DFT results

formula & space group & system & functional & remark & result & experiment \\
\hline
Zn$_2$PI & P3m1 & (11$\bar{2}$0) face, t$_{film}$ = 8.1 Å & PBEsol & - & surface energy 0.32 J/m² & - \\
ScBi$_2$SbSe$_2$Te$_4$ & Pm & - & PBE+D3(BJ) & - & hole mass (harmonic mean over directions) 0.183 m_e & - \\
Ga2AlBAs4 & P3m1 & (11-20) surface, 9.6 Å film & PBE+D3(BJ) & doubtful: it includes the strain energy of another functional's geometry & surface energy 0.59 J/m² & - \\
chalcopyrite GaAgSe$_2$ & I$\bar{4}$2d & - & HSE06 & - & calculated smallest direct gap 1.313 eV & band gap = 1.8 eV (chalcopyrite, 298 K, direct) \\
B31 NiSi & - & (001) face, t$_{film}$ = 5.6 Å & PET-OMat-S (machine-learned potential) & - & surface energy 1.79 J/m² & - \\
WGeSi & I4mm & (100) surface, 9.8 Å film & r²SCAN & doubtful: it includes the strain energy of another functional's geometry & surface energy 2.46 J/m² & - \\
NbTiO$_4$ & Imm2 & nitrogen atom occupying an oxygen lattice site (next to 2 Nb and 1 Ti), 12.5% N doping & AM05 & doubtful & density of states within about 0.4 eV of the Fermi level 0.294 states/eV per atom & - \\
HfTe$_2$ & P$\bar{3}$m1 & two-dimensional structure, 4-layer-thick film & PBE+D3(BJ) & - & density of states within about 0.2 eV of the Fermi level 0.282 states/eV per atom & - \\